Simulation summary

compound; space group; system; theory; result
Al3B3As4Sb2; P3m1; (0001) biaxial strain, ε = +1.5%; SevenNet-l3i5+D3(BJ) (machine-learned potential); "strain-induced change in total energy 3.123 meV/atom; mean biaxial stress (tension positive) 1.727 GPa"
Mg2CdTe2Se; Cmc21; -; GGA-PBEsol; "hole effective mass (harmonic mean over directions) 0.369 m₀; GH 12.50 GPa; E_Hill 34.03 GPa; ω_max(Γ) of the simulation cell 271.5 1/cm; energy of mixing ΔE_mix (reference states: Mg2CdTe3 and Mg2CdSe3, both in space group Cmc21) 15.80 meV/atom; polycrystalline Poisson's ratio ν (Hill average) 0.361"